Simulation summary

ZnSeO3·H2O in Cc by r2SCAN+rVV10 → density 4.02 g/cm³, energy above competing phases 7 meV/atom, cohesive energy 3.73 eV/atom [experiment: ZnSeO3(H2O) (monoclinic, P21/c): density 3.886 g/cm³ (calculated from lattice parameters, X-ray density)]
KMn4BiAs2 in P4mm by r2SCAN+rVV10 → magnetic moment 0.00 μB/atom
Rb2AgScF6 in Fm-3m by r²SCAN → volume 17.1 Å³/atom
LiMnVO5 in P-1 by r2SCAN+U → volume 12.1 Å³/atom
KYMo2O8 in P422 by r²SCAN → shear modulus 42 GPa, Young's modulus 109 GPa
YPtSi in P-6m2 by r²SCAN → density 8.66 g/cm³, energy above competing phases 44 meV/atom, cohesive energy 6.07 eV/atom, states at Fermi level 0.68 per eV per atom
LaPdAu in Pnma by r²SCAN → magnetic moment 0.00 μB/atom
Cs3CuO3 in P63/m by r²SCAN → volume 26.4 Å³/atom
K2P3 in Fddd by LAK → volume 28.6 Å³/atom
AlPS4 in P-42c by HSE → computed band gap 3.73 eV
Cd4OF6 in P-43m by r²SCAN → density 5.92 g/cm³, energy above competing phases 153 meV/atom, cohesive energy 3.25 eV/atom
Ni3P-type Ta3Ge by r²SCAN → bulk modulus 211 GPa
NaBF4 in P212121 by r²SCAN → formation energy -3.17 eV/atom [experiment: NaBF4 (Cmcm): formation enthalpy -1844.7 kJ/mol (298 K)]
Cs2TlCl6 in Fm-3m by r2SCAN+rVV10 → largest atomic moment 0.14 μB, magnetisation 0.04 T, size of the spin polarisation at Fermi level 98 %, lead of parallel spins over the best other order 10 meV per magnetic atom
RbCrH2O in C2 by r²SCAN → magnetic moment 0.00 μB/atom
Zr3Co3Zn3H2 in P-62m by r²SCAN → volume 13.2 Å³/atom